HSE06 predicts that a slab cut parallel to the (001) plane of RbAgS3 (rubidium silver sulfide) (about 10 Å thick (on the ordered crystal's own axes), with Se for the outermost S) has a calculated E_g of 2.32 eV.
PBEsol predicts that a slab cut parallel to the (101) plane of intermetallic Cu2Al5 (about 8 Å thick, with Pt for the outermost Cu) has a DOS near E_F (about ±0.2 eV) of 0.370 states/eV per atom.
SOGGA11 predicts that the point defect Ni_{Au} in fluorite-type Al2Au (1 in 8) has a DOS near E_F (about ±0.4 eV) of 0.323 states/eV per atom.
optB86b-vdW predicts that the point defect Si_{Sb} in Mg2RhNiSb2 (magnesium rhodium nickel antimonide) in C2/c (1 in 8) (remark: doubtful: it includes the strain energy of another functional's geometry) has an energy of substitution of 0.10 eV.